DFT results

According to hybrid DFT (HSE06), the (11-20) surface of HgZn3STe3 (P3m1) (4.2 Å film) has an ionization potential of 6.12 eV. According to DFT (r2SCAN), a neutral tin vacancy defect (v$_{Sn}$) (next to 6 S) in a sheet of PtS$_{5}$SeSn$_{2}$ (simulation box of 27 atoms) (remark: doubtful) has an ionization potential of 5.56 eV. According to DFT (PBEsol), the (100) facet of F$_{6}$LaNaRb$_{2}$ (I4/m) (film thickness 12.7 Å) has an ionization potential of 6.39 eV. At the DFT (r2SCAN) level, the (010) facet of CdCu$_{2}$GeS$_{3}$Te (Cm) (film thickness 11.9 Å) shows an ionization potential of 5.58 eV. At the TM level, the (100) facet of Cd$_{4}$MgS$_{3}$Te$_{2}$ (I-4m2) (film thickness 4.3 Å) shows an ionization potential of 5.48 eV. According to HSE12s, the (110) facet of cesium hexachloroselenate(IV) (Fm-3m) (film thickness 14.5 Å) has an ionization potential of 7.26 eV. At the DFT (PBEsol) level, the (100) surface of BaCoTe2O8 (C2/m) (8.4 Å film) shows an ionization potential of 5.46 eV. According to DFT-LDA, the (110) facet of germanium(IV) oxide (C2/m) (film thickness 11.3 Å) has an ionization potential of 7.38 eV. According to sX-LDA, the (110) surface of Ag2SiAs2 (I-42d) (7.2 Å film) has an ionization potential of 5.41 eV. According to DFT (r2SCAN), the (010) facet of Cs$_{2}$F$_{4}$O$_{2}$W (C2/m) (film thickness 12.3 Å) has an ionization potential of 5.91 eV. At the DFT-LDA level, the (110) facet of AuNSr$_{2}$ (P2$_{1}$/m) (film thickness 8.9 Å) shows an ionization potential of 1.65 eV. According to DFT (PBEsol), the (11-20) facet of Al$_{2}$AsSb (P3m1) (film thickness 10.4 Å) has an ionization potential of 5.04 eV. According to DFT (PBEsol), the (111) facet of CeCs$_{2}$I$_{6}$ (Fm-3m) (film thickness 6.8 Å) has an ionization potential of 5.89 eV. At the hybrid DFT (HSE06) level, the (010) surface of InGa3AlSb5 (Cm) (8.8 Å film) shows an ionization potential of 4.99 eV. According to DFT-LDA, a nanosheet of AsP has an ionization potential of 5.81 eV. According to DFT (r2SCAN), the (100) facet of GeK$_{2}$MgS$_{4}$ (C2) (film thickness 7.1 Å) has an ionization potential of 4.87 eV.